DFT results

Calculations on the band of the rock of NH2 bonded to Si (the 2nd highest in wavenumber of 3 such; one mode per cell) at the reacting site after the step N-HfCl(NH2)2* + NH3 → N-Hf(NH2)3* + HCl (earlier: HfCl4 binds at N-H and loses Cl as HCl, then NH3 replaces the grafted group's Cl with NH2, releasing HCl (twice)) on β-Si$_{3}$N$_{4}$(0001) with surface densities of 6.0 nm⁻² for NH$_{2}$ and 6.0 nm⁻² for NH (lateral cell size 1.5 nm²) with r²SCAN+rVV10 (remark: not checked against measurements; the product may have lower forms) yield an out-of-plane IR intensity per cell of 6.9 km/mol. Calculations on the band of the bend of OH bonded to Hf and Si (mixed with the Si-O stretch of OH bonded to Si; bend of OH bonded to Si; the higher in wavenumber of 2 such; 2 modes per cell) at the reacting site before the step Hf-O-H* + GaMe3 → Hf-O-GaMe2* + CH4 (earlier: HfCl4 binds at O-H and loses Cl as HCl, then H2O replaces the grafted group's Cl with OH, releasing HCl (three times)) on α-cristobalite SiO$_{2}$(101) surface with 4.9 single silanol groups per nm² (lateral cell size 1.6 nm²) with r²SCAN+rVV10 (remark: not checked against measurements) yield an out-of-plane IR intensity per cell of 17 km/mol. Calculations on the band of the antisymmetric Si-O stretch of O bonded to C and Si (mixed with the O-C stretch of CH3 bonded to O; one mode per cell) at the reacting site after the step Si-H* + SiPh(OMe)3 → Si-SiPh(OMe)2* + MeOH on H-saturated Si(100)-2×1 (two H per dimer, one on each Si) (lateral cell size 1.2 nm²) with GGA-PBEsol (remark: not checked against measurements; the product may have lower forms) yield an out-of-plane IR intensity per cell of 9.2 km/mol. With r²SCAN+rVV10, we obtain for the band of the symmetric C-H stretch of CH2 bonded to C and Ir (one mode per cell) at the reacting site after the step Pt(MeCp)Me3 → C9H15Pt* + H* (Pt(MeCp)Me3 dissociates at a C-H bond of the ring's methyl) on Ir(111), with a quarter layer of O in fcc hollows (2×2) (lateral cell size 1.0 nm²) (remark: not checked against measurements; the product may have lower forms) an out-of-plane IR intensity per cell of 0.9 km/mol.